Calculated properties

crystal & space group & system & method & remark & result & experiment \\
\hline
SbSi2TaO8 & I-4m2 & - & MACE-MPA-0 (machine-learned potential) & without LO-TO splitting & top optical phonon 962 cm-1 & - \\
SbVS4 & P63/mmc & nonmagnetic calculation & PBE+D3(BJ) & - & volume 19.1 Å³/atom & - \\
rutile MgF2 & P42/mnm & -2% biaxial strain in the (001) plane & DFT-PBE & - & static permittivity 5.4 & unstrained MgF2 (P42/mnm): static permittivity 5.5 \\
Zn10SSe8Te & Cm & - & TPSS & - & mean electron mass 0.12 m_e & - \\